{"formula": "O-vacancy defect near the interface between HfO2 and GaAs(110)", "case": "2.0 Å into the amorphous HfO2 from interface 1, the upper (110) face of GaAs against HfO2, at a site bonded to 3 Hf", "xc": "HISS", "remark": "one site in one model; a metastable level in HSE06; the same calculation in HSE06 missed its lab check", "transition level above valence band of GaAs (-1/-2) [eV]": 1.09}